{"formula": "BiTiRuO6 (bismuth titanium ruthenium oxide)", "sg": "No. 149", "xc": "r2SCAN", "electrons per atom (filled shells, Bi 6s)": 1.8, "band centre from the valence band top (filled shells, Bi 6s) [eV]": -8.74, "electrons per atom (filled shells, Bi 6p)": 1.1, "band centre from the valence band top (filled shells, Bi 6p) [eV]": -4.78, "electrons per atom (filled shells, Ti 3d)": 1.9, "band centre from the valence band top (filled shells, Ti 3d) [eV]": -4.22}
{"formula": "Rb3NaU2Se6", "sg": "C2/m", "xc": "r²SCAN+rVV10", "electrons per atom (filled shells, Rb 4p)": 6.0, "band centre from the Fermi level (filled shells, Rb 4p) [eV]": -11.67, "electrons per atom (filled shells, U 6d)": 2.4, "electrons per atom (filled shells, U 5f)": 2.9, "band centre from the Fermi level (filled shells, U 5f) [eV]": -1.02, "electrons per atom (filled shells, Se 4p)": 4.7}
{"formula": "ordered RuSn0.5Si0.5", "sg": "No. 123", "xc": "r2SCAN", "electrons per atom (filled shells, Si 3p)": 2.5, "band centre from the Fermi level (filled shells, Si 3p) [eV]": -4.89}
{"formula": "ordered PtTe1.5Se0.5", "sg": "No. 12", "xc": "r²SCAN+rVV10", "electrons per atom (filled shells, Pt 5d)": 8.7, "band centre from the Fermi level (filled shells, Pt 5d) [eV]": -4.33, "electrons per atom (filled shells, Te 5s)": 1.9, "band centre from the Fermi level (filled shells, Te 5s) [eV]": -12.08, "electrons per atom (filled shells, Te 5p)": 4.1, "band centre from the Fermi level (filled shells, Te 5p) [eV]": -3.98}
{"formula": "Tl3MgNi2F9 (thallium magnesium nickel fluoride)", "sg": "No. 164", "xc": "r²SCAN+U", "electrons per atom (filled shells, Tl 6s)": 1.9, "band centre from the valence band top (filled shells, Tl 6s) [eV]": -1.91, "electrons per atom (filled shells, Tl 6p)": 0.5, "band centre from the valence band top (filled shells, Tl 6p) [eV]": -3.75, "electrons per atom (filled shells, Ni 3d)": 8.1, "band centre from the valence band top (filled shells, Ni 3d) [eV]": -2.73}
{"formula": "intermetallic HfRuPt2", "sg": "No. 123", "xc": "r2SCAN", "electrons per atom (filled shells, Hf 5d)": 3.0, "band centre from the Fermi level (filled shells, Hf 5d) [eV]": -3.27, "electrons per atom (filled shells, Ru 4d)": 7.4, "band centre from the Fermi level (filled shells, Ru 4d) [eV]": -2.12, "electrons per atom (filled shells, Pt 5d)": 8.8, "band centre from the Fermi level (filled shells, Pt 5d) [eV]": -3.96}
{"formula": "Sr2Ag3Sn", "sg": "Cm", "xc": "r2SCAN", "electrons per atom (filled shells, Ag 4d)": 9.9, "band centre from the Fermi level (filled shells, Ag 4d) [eV]": -4.82, "electrons per atom (filled shells, Sn 5s)": 1.7, "band centre from the Fermi level (filled shells, Sn 5s) [eV]": -7.23, "electrons per atom (filled shells, Sn 5p)": 3.9, "band centre from the Fermi level (filled shells, Sn 5p) [eV]": -1.89}
{"formula": "La4SnSb (lanthanum tin antimonide)", "sg": "No. 15", "xc": "r2SCAN", "electrons per atom (filled shells, La 5d)": 2.2, "band centre from the Fermi level (filled shells, La 5d) [eV]": -1.41, "electrons per atom (filled shells, La 4f)": 0.1, "band centre from the Fermi level (filled shells, La 4f) [eV]": -1.17, "electrons per atom (filled shells, Sn 5s)": 1.3, "band centre from the Fermi level (filled shells, Sn 5s) [eV]": -7.26}
{"formula": "Sr2PtSi2 (strontium platinum silicide)", "sg": "No. 12", "xc": "r2SCAN", "electrons per atom (filled shells, Pt 5d)": 9.1, "band centre from the Fermi level (filled shells, Pt 5d) [eV]": -3.86, "electrons per atom (filled shells, Si 3p)": 3.4, "band centre from the Fermi level (filled shells, Si 3p) [eV]": -2.43}
{"formula": "La2Pd2SbAs", "sg": "P-6m2", "xc": "r2SCAN", "electrons per atom (filled shells, La 5d)": 1.9, "band centre from the Fermi level (filled shells, La 5d) [eV]": -3.12, "electrons per atom (filled shells, La 4f)": 0.2, "band centre from the Fermi level (filled shells, La 4f) [eV]": -2.26, "electrons per atom (filled shells, Pd 4d)": 9.3, "band centre from the Fermi level (filled shells, Pd 4d) [eV]": -3.59}
{"formula": "Sc5SeS5", "sg": "No. 12", "xc": "r2SCAN", "electrons per atom (filled shells, Sc 3d)": 1.8, "electrons per atom (filled shells, Se 4p)": 4.7, "band centre from the Fermi level (filled shells, Se 4p) [eV]": -5.36, "electrons per atom (filled shells, S 3p)": 4.8, "band centre from the Fermi level (filled shells, S 3p) [eV]": -4.69}
{"formula": "Ta6PtGa", "sg": "Pm-3", "xc": "r2SCAN", "electrons per atom (filled shells, Ta 5d)": 4.0, "band centre from the Fermi level (filled shells, Ta 5d) [eV]": -2.39, "electrons per atom (filled shells, Pt 5d)": 8.6, "band centre from the Fermi level (filled shells, Pt 5d) [eV]": -4.72, "electrons per atom (filled shells, Ga 4s)": 1.1, "band centre from the Fermi level (filled shells, Ga 4s) [eV]": -7.59}
{"formula": "Ag4In2Ga", "sg": "P3m1", "xc": "r2SCAN", "electrons per atom (filled shells, Ga 4s)": 1.4, "band centre from the Fermi level (filled shells, Ga 4s) [eV]": -6.08, "electrons per atom (filled shells, Ga 4p)": 2.2, "band centre from the Fermi level (filled shells, Ga 4p) [eV]": -3.70}
{"formula": "BaNiNpSe3 (barium nickel neptunium selenide)", "sg": "No. 63", "xc": "r²SCAN+rVV10", "electrons per atom (filled shells, Ba 5p)": 6.0, "band centre from the Fermi level (filled shells, Ba 5p) [eV]": -13.74, "electrons per atom (filled shells, Ni 3d)": 8.9, "band centre from the Fermi level (filled shells, Ni 3d) [eV]": -1.52, "electrons per atom (filled shells, Np 6d)": 2.3, "electrons per atom (filled shells, Np 5f)": 4.2}
{"formula": "Pd8Bi2Sb (palladium bismuth antimonide)", "sg": "No. 12", "xc": "r2SCAN", "electrons per atom (filled shells, Pd 4d)": 9.4, "band centre from the Fermi level (filled shells, Pd 4d) [eV]": -2.77, "electrons per atom (filled shells, Bi 6s)": 1.7, "band centre from the Fermi level (filled shells, Bi 6s) [eV]": -11.27, "electrons per atom (filled shells, Bi 6p)": 3.1, "band centre from the Fermi level (filled shells, Bi 6p) [eV]": -3.99}
{"formula": "C8H10Br3NO8Pb", "sg": "No. 2", "xc": "r²SCAN+rVV10", "electrons per atom (filled shells, Br 4p)": 5.0, "band centre from the valence band top (filled shells, Br 4p) [eV]": -3.17}
{"formula": "YAgW2O8", "sg": "P-1", "xc": "r2SCAN", "electrons per atom (filled shells, Ag 4d)": 9.8, "band centre from the valence band top (filled shells, Ag 4d) [eV]": -1.92, "electrons per atom (filled shells, Y 4d)": 1.0, "band centre from the valence band top (filled shells, Y 4d) [eV]": -4.83, "electrons per atom (filled shells, W 5d)": 3.1, "band centre from the valence band top (filled shells, W 5d) [eV]": -5.71}
{"formula": "intermetallic Ta4Al5", "sg": "No. 139", "xc": "r2SCAN", "electrons per atom (filled shells, Ta 5d)": 4.2, "band centre from the Fermi level (filled shells, Ta 5d) [eV]": -2.50, "electrons per atom (filled shells, Al 3p)": 2.2, "band centre from the Fermi level (filled shells, Al 3p) [eV]": -4.06}
{"formula": "intermetallic LaRh2IrGa4", "sg": "No. 166", "xc": "r2SCAN", "electrons per atom (filled shells, La 5d)": 2.1, "band centre from the Fermi level (filled shells, La 5d) [eV]": -1.94, "electrons per atom (filled shells, La 4f)": 0.1, "band centre from the Fermi level (filled shells, La 4f) [eV]": -1.53, "electrons per atom (filled shells, Rh 4d)": 8.4, "band centre from the Fermi level (filled shells, Rh 4d) [eV]": -2.61}
{"formula": "Ho2CuS2O14Te2", "sg": "No. 2", "xc": "r²SCAN+U", "electrons per atom (filled shells, Ho 5d)": 1.1, "band centre from the valence band top (filled shells, Ho 5d) [eV]": -3.64, "electrons per atom (filled shells, Cu 3d)": 9.2, "band centre from the valence band top (filled shells, Cu 3d) [eV]": -2.90, "electrons per atom (filled shells, Te 5s)": 1.4, "band centre from the valence band top (filled shells, Te 5s) [eV]": -7.82}
{"formula": "CsPtO2 (cesium platinum oxide)", "sg": "No. 63", "xc": "r²SCAN+rVV10", "electrons per atom (filled shells, Cs 5p)": 5.9, "band centre from the valence band top (filled shells, Cs 5p) [eV]": -7.98, "electrons per atom (filled shells, Pt 5d)": 8.0, "band centre from the valence band top (filled shells, Pt 5d) [eV]": -2.85, "electrons per atom (filled shells, O 2p)": 4.9, "band centre from the valence band top (filled shells, O 2p) [eV]": -3.70}
{"formula": "Pd2YGeSi", "sg": "No. 129", "xc": "r2SCAN", "electrons per atom (filled shells, Y 4d)": 2.0, "band centre from the Fermi level (filled shells, Y 4d) [eV]": -2.55, "electrons per atom (filled shells, Pd 4d)": 9.2, "band centre from the Fermi level (filled shells, Pd 4d) [eV]": -4.04, "electrons per atom (filled shells, Ge 4s)": 1.4, "band centre from the Fermi level (filled shells, Ge 4s) [eV]": -8.89}
{"formula": "Tl3Ce3PaS8 (thallium cerium protactinium sulfide)", "sg": "No. 166", "xc": "r²SCAN+rVV10", "electrons per atom (filled shells, Pa 6d)": 2.4, "electrons per atom (filled shells, Pa 5f)": 1.8, "band centre from the valence band top (filled shells, Pa 5f) [eV]": -1.31, "electrons per atom (filled shells, S 3p)": 4.6, "band centre from the valence band top (filled shells, S 3p) [eV]": -3.43}
{"formula": "M'-dysprosium orthotantalate", "xc": "r2SCAN", "electrons per atom (filled shells, Dy 5d)": 1.1, "band centre from the valence band top (filled shells, Dy 5d) [eV]": -2.86, "electrons per atom (filled shells, Ta 5d)": 2.3, "band centre from the valence band top (filled shells, Ta 5d) [eV]": -3.51, "electrons per atom (filled shells, O 2p)": 4.9, "band centre from the valence band top (filled shells, O 2p) [eV]": -2.16}